Simulation summary

crystal & case & functional & remark & 0 K thermochemical limit for the reaction [eV] \\
\hline
the gas-phase dissociative ionization e⁻ + ZrO → Zr⁺ + O + 2 e⁻ & - & B2GP-PLYP-D3(BJ)//ωB97X-D3(BJ) & not checked against measurements; a ground state's spin is unsure; an atom's spin-orbit lowering may be too small & 14.36 \\
gas-phase dissociative electron attachment e⁻ + ZrCp(OH)3 → Zr(OH)3 + Cp⁻ & - & ωB97M-V//ωB97X-D3(BJ) & not checked against measurements & 2.17 \\
gas-phase dissociative attachment (e + MnO(OH)$_{2}$ → OH + MnO(OH)⁻) & - & r2SCAN-D4//ωB97X-D3(BJ) & not checked against measurements; the double hybrid and the other functionals disagree & 1.84 \\
the gas-phase dissociative electron attachment e⁻ + VCp → V + Cp⁻ & - & r2SCAN-D4//ωB97X-D3(BJ) & not checked against measurements; a ground state's spin is unsure & 2.32 \\
dissociative electron attachment to gas-phase InCl$_{2}$(AsH$_{3}$) yielding Cl⁻ and InCl(AsH$_{3}$) & - & ωB97M-V//ωB97X-D3(BJ) & not checked against measurements & -1.51 \\
the gas-phase dissociative ionization e⁻ + AlMe(SiMe3) → Al(SiMe3)⁺ + CH3 + 2 e⁻ & - & B2GP-PLYP-D3(BJ)//ωB97X-D3(BJ) & not checked against measurements & 8.61 \\
gas-phase dissociative ionization e⁻ + PH2(OiPr) → PH(OiPr)⁺ + H + 2 e⁻ & - & CCSD(T)//ωB97X-D3(BJ) & not checked against measurements & 10.80 \\
dissociative attachment of a free electron to BiOCl (gas phase, products BiCl⁻ and O) & - & CCSD(T)//ωB97X-D3(BJ) & not checked against measurements & 1.86 \\
the gas-phase dissociative electron attachment e⁻ + B(SiH3) → B⁻ + SiH3 & - & ωB97M-V//ωB97X-D3(BJ) & not checked against measurements; a structure keeps a stray imaginary mode & 2.26 \\
dissociative electron attachment to gas-phase SiI$_{4}$ yielding I⁻ and SiI$_{3}$ & - & B2GP-PLYP-D3(BJ)//ωB97X-D3(BJ) & not checked against measurements & -0.12 \\
dipolar dissociation (DD) channel e⁻ + SiCl(NCO) → [NCO]⁻ + [SiCl]⁺ + e⁻ (gas phase) & - & B2GP-PLYP-D3(BJ)//ωB97X-D3(BJ) & not checked against measurements & 8.49 \\
the gas-phase dissociative ionization e⁻ + MeNHNH2 → NH2NHCH2 + H⁺ + 2 e⁻ & parent molecule: methylhydrazine & r2SCAN-D4//ωB97X-D3(BJ) & - & 17.31 \\
gas-phase ion-pair formation e⁻ + Si(OtBu)3 → Si(OtBu)2⁺ + OtBu⁻ + e⁻ & - & B2GP-PLYP-D3(BJ)//ωB97X-D3(BJ) & not checked against measurements & 9.00 \\
gas-phase dissociative electron attachment e⁻ + Ge(CH2SiMe3)Cl3 → Ge(CH2SiMe3)Cl2⁻ + Cl & - & PBE0-D3(BJ)//ωB97X-D3(BJ) & not checked against measurements & 1.14 \\
dissociative attachment of a free electron to TaOF$_{3}$ (gas phase, products TaOF$_{2}$⁻ and F) & - & B2GP-PLYP-D3(BJ)//ωB97X-D3(BJ) & not checked against measurements & 4.74 \\
gas-phase electron-impact dissociative ionization MoH(CO)5 + e⁻ → H⁺ + Mo(CO)5 + 2e⁻ & - & r2SCAN-D4//ωB97X-D3(BJ) & not checked against measurements & 15.11 \\
the gas-phase ion-pair formation e⁻ + SiF4(NHMe2) → SiF4⁻ + HNMe2⁺ + e⁻ & - & B2GP-PLYP-D3(BJ)//ωB97X-D3(BJ) & not checked against measurements & 9.10 \\
the gas-phase ion-pair formation e⁻ + Nb(NtBu)F3 → Nb(NtBu)F2⁺ + F⁻ + e⁻ & - & B2GP-PLYP-D3(BJ)//ωB97X-D3(BJ) & not checked against measurements & 10.37 \\
gas-phase dissociative electron attachment e⁻ + GaMe2(OMe) → GaMe(OMe) + CH3⁻ & - & PBE0-D3(BJ)//ωB97X-D3(BJ) & not checked against measurements & 3.15 \\
gas-phase dissociative electron attachment e⁻ + n-C5H12 → CH3CH2CHCH2CH3 + H⁻ & parent molecule: pentane & r2SCAN-D4//ωB97X-D3(BJ) & not checked against measurements & 3.24 \\
the gas-phase dissociative ionization e⁻ + SnMe3(GeH3) → SnMe3 + GeH3⁺ + 2 e⁻ & - & B2GP-PLYP-D3(BJ)//ωB97X-D3(BJ) & not checked against measurements & 10.77 \\
the gas-phase dissociative ionization e⁻ + Rh(PF3)2 → Rh(PF3) + PF3⁺ + 2 e⁻ & - & r2SCAN-D4//ωB97X-D3(BJ) & not checked against measurements & 12.84 \\
gas-phase ion-pair formation e⁻ + InF3(OMe2) → InF3⁻ + Me2O⁺ + e⁻ & - & B2GP-PLYP-D3(BJ)//ωB97X-D3(BJ) & not checked against measurements & 8.57 \\
gas-phase dissociative ionization e⁻ + Ga(NMe2)2 → Ga(NMe2)⁺ + NMe2 + 2 e⁻ & - & CCSD(T)//ωB97X-D3(BJ) & not checked against measurements & 8.62 \\
gas-phase ion-pair dissociation e⁻ + CF$_{3}$I → CF$_{3}$⁺ + I⁻ + e⁻ & - & ωB97M-V//ωB97X-D3(BJ) & not checked against measurements & 8.26 \\
gas-phase dissociative electron attachment e⁻ + InHMe → InMe⁻ + H & - & B2GP-PLYP-D3(BJ)//ωB97X-D3(BJ) & not checked against measurements & 1.14 \\
gas-phase dissociative ionization e⁻ + Hf(NEt2)2 → Hf(NEt2)⁺ + NEt2 + 2 e⁻ & - & r2SCAN-D4//ωB97X-D3(BJ) & not checked against measurements & 9.18 \\
gas-phase electron-impact dissociative ionization e + GaCl$_{2}$(OH) → GaCl(OH)⁺ + Cl + 2e & - & CCSD(T)//ωB97X-D3(BJ) & not checked against measurements & 12.19 \\
gas-phase dissociative ionization e⁻ + InMe3(NHMe2) → InMe2(NHMe2) + CH3⁺ + 2 e⁻ & - & r2SCAN-D4//ωB97X-D3(BJ) & not checked against measurements & 12.70 \\
gas-phase CO⁺ formation via e⁻ + RhBr(CO)$_{3}$ → RhBr(CO)$_{2}$ + CO⁺ + 2e⁻ & - & B2GP-PLYP-D3(BJ)//ωB97X-D3(BJ) & not checked against measurements & 15.48 \\
dissociative attachment of a free electron to TiClI (gas phase, products TiI⁻ and Cl) & - & B2GP-PLYP-D3(BJ)//ωB97X-D3(BJ) & not checked against measurements & 3.77 \\
gas-phase dissociative electron attachment e⁻ + Te(iPr)F → TeF + iPr⁻ & - & ωB97M-V//ωB97X-D3(BJ) & not checked against measurements & 2.42 \\